DFT results

When an O atom (bonded to 1 In and 1 Ga at 1.79 to 2.01 Å) in amorphous 4:2:3 indium-gallium-zinc oxide (quenched structure 4, no defects) is calculated with HSE06 on r2SCAN geometries (remark: such values missed their lab check; a learned potential made the glass; the sign means little, as η is near 1), the C_Q (e²qQ/h) of ¹⁷O is -5.46 MHz. We ran HSE06 on r2SCAN geometries on an O atom (bonded to 3 In and 1 Zn; 3.06 Å from the defect) at an O vacancy (charge 0; the missing O was bonded to 2 In and 1 Ga; nearest metals Ga at 1.6 Å, In at 1.9 Å, In at 2.6 Å, In at 3.5 Å and In at 3.7 Å) in amorphous 3:1:1 indium-gallium-zinc oxide (remark: such values missed their lab check; a learned potential made the glass; it may ionize in a larger cell) and found that its C_Q (e²qQ/h) of ¹⁷O is 3.49 MHz. When an O atom (bonded to 1 In and 3 Zn; 3.86 Å from the defect) at interstitial H (charge -1; as H on metal; nearest metals Zn at 1.9 Å, In at 2.0 Å, In at 2.2 Å, Zn at 3.2 Å and Ga at 3.3 Å) in amorphous In-Ga-Zn oxide (In:Ga:Zn = 5:1:6) is calculated with LAK on r2SCAN geometries (remark: such values missed their lab check; a learned potential made the glass; usually not the lowest form at this charge), the C_Q (e²qQ/h) of ¹⁷O is -2.41 MHz. When an O atom (bonded to 4 Ga; to 3 Ga without the defect; 3.09 Å from the defect) at interstitial H (charge -1; as a hydroxyl; nearest metals Ga at 2.6 Å, Ga at 2.6 Å, Ga at 2.8 Å, Ga at 2.8 Å and Ga at 2.9 Å) in Ga₂O₃ in the amorphous state is calculated with HSE06 on r2SCAN geometries (remark: such values missed their lab check; a learned potential made the glass; metals trap two of the electrons, and in HSE06 such forms are almost never as stable as charge +1; the sign means little, as η is near 1), the C_Q (e²qQ/h) of ¹⁷O is 2.06 MHz.